Simulation summary

orthorhombic Pd$_{2}$Au$_{2}$Sn (Imma)
functional: r²SCAN
ρλ along the worst axis: 13.9 ×10⁻¹⁶ Ω m²